DFT results

Compound & Space group & Functional & Result \\
\hline
NaLi2CuF6 & R3 & r2SCAN & mean electron mass 22.00 electron masses \\
LaPd7Bi2 & I4/mmm & r2SCAN & wavelength (dip in reflectance) 740 nm; reflectance (dip in reflectance) 50 % \\
BaLaBiO4 & Imma & r2SCAN & nearest neighbours (Bi–O) 2.41 Å; nearest neighbours (La–O) 2.44 Å; nearest neighbours (Ba–O) 2.54 Å \\
HfMn6Al6 & Imm2 & r2SCAN & bulk modulus 101 GPa \\
La8GaSn2 & C2/m & r2SCAN & resistivity times mean free path along worst axis 38.0 ×10⁻¹⁶ Ω m²; spin polarisation of current 7 % \\
C15H13Cl4N3Zn & Imm2 & HSE06 & calculated least direct gap 3.30 eV; calculated band gap with spin-orbit coupling 3.30 eV \\
CaAgPuCl6 & P-31c & HSE06 & calculated least direct gap 3.53 eV \\
KBe2F5 & C2 & r2SCAN & hole mass (along c) 5.2 m_e; hole mass (along b) 12 m_e; hole mass (normal to the bc plane) 26 m_e \\
Na(H2SO4)3(HSO4) & P1 & r2SCAN + SOC & r2SCAN gap with the coupling 6.73 eV \\
Y6SnSi2Te3 & C2/m & r2SCAN+rVV10 & volume 28.1 Å³ per atom \\
LiRh2Zn3 & Cmmm & r2SCAN & volume 13.4 Å³ per atom \\
Lu3HgN & Pm-3m & r2SCAN & permittivity at 633 nm (ε1) 20; permittivity at 633 nm (ε2) 19 \\
Y2ScSe4 & Imma & r2SCAN+rVV10 & interband ε2 (0.5 eV) 0.90; interband ε2 (0.75 eV) 0.50; interband ε2 (1 eV) 0.48; interband ε2 (1.25 eV) 0.38; interband ε2 (1.5 eV) 0.76; interband ε2 (2 eV) 0.84 \\
SnGeS2 & Pmc21 & r2SCAN+rVV10 & hole mass (along a) 0.35 m_e; hole mass (along b) 0.57 m_e; hole mass (along c) 1.0 m_e \\
CsGdZnTe2Se & Cmcm & r2SCAN+rVV10 & nearest neighbours (Zn–Se) 2.60 Å; nearest neighbours (Zn–Te) 2.62 Å; nearest neighbours (Gd–Se) 2.92 Å; nearest neighbours (Cs–Se) 3.71 Å \\
BeBrCl & Ima2 & r2SCAN+rVV10 & energy above hull 12 meV/atom; cohesive energy 3.64 eV/atom; density 2.83 g/cm³ \\
BaSn2Sb2 & R-3m & r2SCAN+rVV10 & field gradient Vzz (Ba) -1.41 ×10²¹ V/m²; field gradient's asymmetry (Ba) 0.00; quadrupole coupling size (Ba) 8.07 MHz; highest NQR line (Ba) 4.04 MHz; field gradient Vzz (Sn) -3.52 ×10²¹ V/m²; field gradient's asymmetry (Sn) 0.00 \\
AgRuH2Cl8 & P-1 & r2SCAN+rVV10 & nearest neighbours (H–Cl) 1.32 Å; nearest neighbours (Ru–Cl) 2.30 Å; nearest neighbours (Ag–Cl) 2.60 Å \\
V6Sn2C & P-62m & r2SCAN & field gradient Vzz (Sn) 18.9 ×10²¹ V/m²; field gradient's asymmetry (Sn) 0.04; field gradient Vzz (C) -0.40 ×10²¹ V/m²; field gradient's asymmetry (C) 0.03 \\
Zr2Pd2Cu2InAl & P-4m2 & r2SCAN & unscreened plasma energy of free electrons 3.67 eV; least unscreened plasma energy over polarisations 3.55 eV; lowest plasmon 13.79 eV; plasmonic quality −ε1/ε2 at 633 nm 0.01; sunlight absorbed by an opaque piece 49 %; daylight through a 10 nm film 36 % \\
CuAuAl2Se4 & I-42m & r2SCAN & quadrupole coupling size (Al) 2.92 MHz; highest NQR line (Al) 0.875 MHz; field gradient Vzz (Se) -11.9 ×10²¹ V/m²; field gradient's asymmetry (Se) 0.67 \\
ScRe2O6 & P2_1/c & r2SCAN & elastic constant (C11) 397 GPa; elastic constant (C12) 173 GPa; elastic constant (C13) 156 GPa; elastic constant (C22) 323 GPa; elastic constant (C23) 231 GPa; elastic constant (C33) 432 GPa \\
V2ICl5 & P1 & r2SCAN+U+rVV10 shifted to the HSE06 gap & calculated onset above band gap 0.05 eV; onset of direct absorption at 10 per μm 2.54 eV; direct absorption at 589 nm 0.00 per μm; efficiency of an ideal solar cell 0.5 μm thick by direct absorption 12.5 % \\
Rb2Pb(OH)6 & R-3 & r2SCAN & electron mass (in the ab plane) 0.56 m_e; electron mass (along c) 0.48 m_e \\
CaNiAgGe & P4/nmm & r2SCAN & plasma frequency 4.60 eV; rms Fermi velocity 5.01 ×10⁵ m/s; resistivity times mean free path 12.6 ×10⁻¹⁶ Ω m²; lowest plasma frequency 3.68 eV; highest plasma frequency 5.00 eV; resistivity times mean free path along best axis 10.6 ×10⁻¹⁶ Ω m² \\
CuAu3Zn & C2/c & r2SCAN & reflectance (450 nm) 49 %; reflectance (550 nm) 72 %; reflectance (633 nm) 89 %; reflectance (650 nm) 90 % \\
Tl6UO6 & R-3 & HSE06 & calculated least direct gap 2.70 eV; calculated band gap with spin-orbit coupling 2.54 eV; calculated least direct gap with spin-orbit coupling 2.54 eV \\
Ni2FeSbO6 & R3 & r2SCAN+U & mean Bader basin volume (Ni) 8.8 Å³; mean Bader basin volume (Fe) 7.8 Å³; mean Bader basin volume (Sb) 9.0 Å³; mean Bader basin volume (O) 11.7 Å³ \\
TlPuF4 & P4/mmm & r2SCAN shifted to the HSE06 gap & refractive index at long wavelengths 1.70; electronic permittivity 2.91; refractive index at 589 nm 1.73; birefringence at long wavelengths 0.015; birefringence at 589 nm 0.020; Abbe number 35 \\
C6H8N2O3S & P2_1/c & r2SCAN+rVV10 & nearest neighbours (H–N) 1.01 Å; nearest neighbours (C–H) 1.08 Å; nearest neighbours (C–N) 1.37 Å; nearest neighbours (C–C) 1.38 Å; nearest neighbours (O–S) 1.46 Å \\
C14H10F2O4S2 & P-1 & r2SCAN+rVV10 shifted to the HSE06 gap & refractive index at long wavelengths 1.81; electronic permittivity 3.27; refractive index at 589 nm 1.88; birefringence at long wavelengths 0.361; birefringence at 589 nm 0.490; Abbe number 11 \\
RhAuBi4 & P4/mmm & r2SCAN+rVV10 & elastic constant (C11) 122 GPa; elastic constant (C12) 80.1 GPa; elastic constant (C13) 60.9 GPa; elastic constant (C33) 130 GPa; elastic constant (C44) 15.0 GPa; elastic constant (C66) 39.3 GPa \\